DFT results

formula & space group & case & functional & result \\
\hline
SnS2 & Fd-3m & - & DFT-HSE06 & cell volume per atom 23.5 Å³ per atom \\
Sc2Pd2Pb & P4/mbm & +3% biaxial strain in the (110) plane, other dimensions held & DFT-HSE06 & computed Eg 0.00 eV \\